| formula | symmetry | method | remark | highest phonon wavenumber at q = 0 (without LO–TO splitting) [cm-1] |
|---|---|---|---|---|
| InCuSb | F-43m | SevenNet-0 (machine-learned potential) | without LO-TO splitting | 103 |
| Cs2NaP | P6_3/mmc | DFT-LDA | doubtful: it relaxed to a cell whose proportions differ from the given one's by over 8%; without LO-TO splitting | 182 |